Calculated properties

r2SCAN+rVV10//rev-vdW-DF2 run on the reaction H2* → 2 H* on Al/Ir-terminated IrAl(110) precovered with 8.8 CH3 per nm², 1.02 nm² cell (remark: not checked against measurements) finished: energy of reaction with all species adsorbed separately = -1.05 eV
DFT-r2SCAN run on amorphous In-Ga-Zn-O (In:Ga:Zn = 1:3:2), O atom (bonded to 2 In and 2 Zn; 2.68 Å from the defect) at interstitial H (charge +1; as a hydroxyl; nearest metals Zn at 2.5 Å, Zn at 2.5 Å, In at 2.6 Å, In at 2.7 Å and In at 2.8 Å) (remark: not checked against measurements; a learned potential made the glass; without the cell's charged background, about 0.2 eV higher per unit of positive charge; with the core hole its sign may differ) finished: O 1s XPS binding energy shift (initial-state approximation) referenced to the mean of all O sites in the defect-free film = -0.01 eV, initial-state chemical shift of the O 1s XPS binding energy from the same atom's defect-free value = 0.18 eV
PBEsol on HSE06 geometries run on wurtzite GaN (P63mc), Li on Ga's site next to Mg on Ga's site, charge -1, spin 1, about Cs symmetry, nucleus: N with 2 Ga at 1.92 Å, 1 Mg at 2.04 Å and 1 Li at 2.19 Å, with the most spin finished: isotropic hyperfine parameter A_iso of ¹⁴N = 7.99 MHz, dipolar hyperfine coupling T of ¹⁴N (A∥ = A_iso + 2T) = 12.2 MHz, ¹⁴N NQCC = 2.87 MHz, local spin population from Voronoi analysis = 0.607 electrons
DFT-r2SCAN run on zinc-blende Si₀.₅Ge₀.₅, interstitial F neighboring interstitial O, an ordered alloy, charge +1, Cs symmetry, local vibrational mode: the 5th highest of 5, in a phonon gap (remark: its lab check passed, but had no case like this) finished: harmonic wavenumber shift Δν on substituting ¹⁸O for ¹⁶O at the defect's oxygen site = -4.2 1/cm, ²⁸Si→³⁰Si isotope shift of the harmonic frequency for one Si atom 1.61 Å from the defect's O = -2.1 1/cm
DFT-r2SCAN run on (100) surface of molybdenum, initially bare, with 7.6 sulfur atoms added per square nanometer, recoil ejection of S from the surface, kick along the outward normal to the S atom, which has 5 S-Mo bonds to the surface and is outermost, 0.79 nm² cell at 0 K finished: mean length of its S-Mo bonds to the surface before the kick = 2.64 Å, net Bader charge of the kicked sulfur atom prior to recoil = -0.76 e, average Bader charge on the bonded Mo neighbours prior to recoil = 0.46 e
harmonic transition-state theory on r2SCAN+rVV10//rev-vdW-DF2 run on the reaction Al(N(CH3)2)3Cl* → Al(N(CH3)2)3* + Cl* on Al/Cu-terminated η2-CuAl(001) (axes b < c < a) (remark: the same calculation in rev-vdW-DF2 missed its lab check on barriers) finished: log10 of the forward rate constant in s⁻¹ at 200 °C = 0.6, log10 of the forward rate constant in s⁻¹ at 300 °C = 3.0, log10 of the forward rate constant in s⁻¹ at 400 °C = 4.6, base-10 logarithm of the per-site reverse rate constant in s⁻¹ at 300 °C and unit coverages = 3.2
HSE06 ΔSCF on r2SCAN+rVV10 geometries run on clean AlN(101̄0) slab, surface Al atom (bonded to 3 N, and to F of the adsorbate; 0.1 Å below the adsorbate-free surface's top heavy atom) beside intact adsorbed hexafluorobutadiene, coverage 1.08 per nm² (remark: its lab check passed, but had no case like this; at best metastable, as a reacted form is lower) finished: ΔE_B(Al 2p3/2) relative to the substrate line = 0.81 eV
r2SCAN + T-matrix and Boltzmann transport run on ZB AsIn, Bi at the As position, neutral, 1e20 defects/cm³, 300 K, relaxation-time approximation (remark: this method missed its lab check; the host's gap nearly or wholly closes in this functional) finished: phonon frequency at 50% cumulative lattice thermal conductivity = 0.93 THz, MFP at the 50% point of the phonon thermal conductivity accumulation function = 230 nm
r2SCAN molecular dynamics run on (001) face of monoclinic HfO₂, reconstructed while bare and then modified by replacing O with 2 F at 2.8 per nm², recoil ejection of Hf from the surface, kick along the outward normal to the Hf atom, which has 4 Hf-O and 2 Hf-F bonds to the surface and lies 1.21 Å below the highest atom, 1.06 nm² cell at 0 K, one trajectory after a recoil of 17.24 eV, the departing fragment being the kicked atoms with any ligands that hung on them, less any that have broken away finished: surface-ward force on the departing fragment at 13.74 fs = 6.82 eV/Å, surface-ward force on the departing fragment at 25.52 fs = 6.04 eV/Å, surface-ward force on the departing fragment at 41.54 fs = 5.93 eV/Å, surface-ward force on the departing fragment at 58.96 fs = 5.03 eV/Å, surface-ward force on the departing fragment at 79.94 fs = 4.56 eV/Å, surface-ward force on the departing fragment at 109.33 fs = 0.22 eV/Å
HSE06 on r2SCAN+rVV10 geometries run on HfO₂:La (Pca2₁, 6.25% cation-site substitution, 1.56% of O sites vacant for charge balance), clamped to the polar phase's (111) plane at 0% biaxial strain, in its own lowest orientation, one quasi-random Hf30La2O63 cell (remark: not checked against measurements) finished: film energy relative to the polar orthorhombic phase (Pca2_1) film = 0.0 meV per formula unit
DFT-r2SCAN run on low-density a-InGaZnO₄ (ρ = 5.53 g/cm³), Ga atom (neighbours O at 1.87, 1.92, 1.96 and 2.01 Å; nearest metal Zn at 2.76 Å; 2.02 Å from the defect) with the most spin in its sphere at an O vacancy with one H 2.6 Å away (charge 0; as H on metal; the missing O was bonded to 1 Ga and 3 Zn; the metals nearest to the vacant site are Ga at 2.0 Å, Zn at 2.3 Å, Zn at 2.6 Å, Zn at 2.8 Å and Zn at 3.3 Å) (remark: not checked against measurements; a learned potential made the glass; the structure isn't a minimum in HSE06; it may ionize in a larger cell; this method's Ga and In couplings were 30 to 70% too small in two measured radicals; the isotropic part lacks core polarization; this form is never the stable one in HSE06) finished: A_iso(⁶⁹Ga) = 1396 MHz, smallest-magnitude principal component of the ⁶⁹Ga HFC tensor = 1357 MHz, intermediate-magnitude ⁶⁹Ga A-tensor principal component = 1359 MHz, largest-magnitude principal component of the gallium-69 hyperfine interaction = 1471 MHz
r2SCAN+rVV10 on rescaled PBEsol geometries run on Co (P63/mmc), (10-12) surface, unreconstructed, terrace ending in a close pair of planes, vicinal to (10-11), lowest-energy edge termination in PBEsol, whose least coordinated atom is Co with 7 neighbours (remark: not checked against measurements) finished: work function φ = 4.59 eV; vs observed: Co (phase not stated): work function = 5 eV (typical literature value)
r2SCAN+rVV10 run on Si(110) with a monolayer of H (one on each outermost Si atom), etch step I2(g) → I (on the site's neighbour I) + I (on the site's neighbour Si), with the surface's Si-Si (the named bond) parted (the first reaction of I2 near the Si-Si chain bond of (*Si)(*SiH)SiI2; once the site has reacted with 1 HI), 1.25 nm² cell finished: change in the slab's outward dipole per simulation cell on going from the unreacted surface to the saddle point = -0.56 e Å, Hirshfeld atomic charge q(Si) of the reacting atom at the TS = 0.07 e, dipole change Δμ per cell along the outward surface normal (adsorbed-product state minus starting surface) = -0.58 e Å
r2SCAN+rVV10 on r2SCAN geometries run on reconstructed a-SiO₂ surface with free OH groups, further modified with 5.5 HF per nm², recoil ejection of HF from the surface, kick along the outward normal to the group HF as a whole, which has no covalent bonds to the surface and whose F lies 2.78 Å below the highest atom, 1.45 nm² cell at 0 K (remark: not checked against measurements; a learned potential made the glass) finished: unrelaxed binding energy of HF (cost of removal as a neutral unit, all atoms fixed) = 0.87 eV
ωB97M-V//ωB97X-D3(BJ) run on the gas-phase oxidative addition Rh(Me-amd)(CO)2 + H2O → RhH(Me-amd)(OH)(CO)2, Me-amd: N,N'-dimethylacetamidinate finished: Eckart tunnelling correction κ for the highest-energy TS at 100 °C = 3.1, Eckart tunnelling correction κ for the highest-energy TS at 200 °C = 1.9, Eckart tunnelling correction κ for the highest-energy TS at 300 °C = 1.5, Eckart tunnelling correction κ for the highest-energy TS at 400 °C = 1.4
ωB97M-V/SMD//B3LYP-D4 run on water attack on the SiN_x model cluster Si(NH₂)₂(OH)-NHSiH₃ in the aqueous phase with rupture of the Si–N bond, 6 further explicit waters, in pure water, associative path (remark: this method missed its lab check) finished: ΔE_el(separated reactants → product complex) = -118.4 kJ/mol
DFT-PBEsol run on isolated Sb adatom on a 1T-HfS₂ monolayer, unreacted with the surface (remark: the same calculation in r2SCAN+rVV10 missed its lab check) finished: adatom adsorption energy vs. free atom, sign chosen so that positive means bound = 1.01 eV
r2SCAN+rVV10 run on (111)B-oriented GaAs with a clean 2×2 surface, reaction SiH4(g) → SiH3* + H* (dissociative adsorption) at two atoms of one trimer (bare As and bare As), 1.66 nm² cell finished: ZPE(TS) − ZPE(adsorbed state) = -0.07 eV, ZPE correction to the apparent activation barrier, measured from the separated reactants = -0.03 eV, zero-point energy correction to the adsorption energy before reaction = 0.03 eV
DFT-r2SCAN run on CTa (Fm3̄m), freestanding nanowire (growth direction [100], diameter 1.01 nm), 32 atoms per repeat, as Ta16C16 finished: fraction of bulk bonds broken in the ideal cut (bond cutoff 2.68 Å) = 17 %, fraction of undercoordinated atoms in the ideal bulk-cut structure = 75 %
DFT-r2SCAN run on amorphous In-Zn oxide (In:Zn = 1:2), O atom (bonded to 2 In and 2 Zn; 3.11 Å from the defect) at an O vacancy (charge +2; the missing O was bonded to 2 In and 1 Zn; nearest metals In at 2.1 Å, Zn at 2.2 Å, In at 2.3 Å, Zn at 2.6 Å and Zn at 3.2 Å) (remark: not checked against measurements; a learned potential made the glass; without the cell's charged background, about 0.2 eV higher per unit of positive charge; with the core hole its sign may differ) finished: O 1s XPS binding energy shift (initial-state approximation) referenced to the mean of all O sites in the defect-free film = 0.24 eV, initial-state chemical shift of the O 1s XPS binding energy from the same atom's defect-free value = 0.12 eV
r2SCAN+rVV10 run on LiF(100), ligand transfer F* + SiFCl3 → Cl* + SiF2Cl2, which hands Cl to a top Li atom (originally bonded to 5 F), 1.18 nm² cell finished: zero-point correction to the adsorption energy before reaction = 0.01 eV, change in zero-point energy from the separated reactants to the separated products = 0.01 eV
DD-RSH-CAM run on ordered Ga₀.₇₅Al₀.₂₅P (P4̄3m), interstitial Ta, an ordered alloy finished: closest tantalum–phosphorus distance, charge state +4 = 2.39 Å, closest tantalum–gallium distance, charge state +2 = 2.62 Å, closest tantalum–gallium distance, charge state +1 = 2.57 Å, closest tantalum–gallium distance, charge state 0 = 2.56 Å, closest tantalum–gallium distance, charge state -1 = 2.55 Å
DD-PBE0 on HSE06 geometries run on α-Al₂O₃, Ni at the Al position, charge 0, spin 1/2, about C1 symmetry, nucleus: O with 3 Al at 1.84 to 1.94 Å and 1 Ni at 1.94 Å, 1.94 Å from the atom with the most spin finished: isotropic ¹⁷O hyperfine constant A_iso = -35.4 MHz, ¹⁷O dipolar hyperfine coupling T (A∥ = a_iso + 2T) = -7.11 MHz, local spin population from Voronoi analysis = 0.033 electrons
r2SCAN with a full core hole run on amorphous In-Ga mixed oxide with a molar In-to-Ga ratio of 1:5, O atom (neighbours Ga at 1.84 Å (which has 4 O), Ga at 1.89 Å (4 O), In at 2.10 Å (6 O)), defect-free, quenched sample 2, 1 eV broadening, energy scale calibrated to ZnO's measured peak (remark: not checked against measurements; a learned potential made the glass) finished: cross section at the 1st of 3 maxima in the O K-edge NEXAFS spectrum = 1.07 Mb, O K-edge XAS peak cross-section (peak 2 of 3) = 0.91 Mb, σ_abs at the 3rd of 3 O K-edge peaks = 0.41 Mb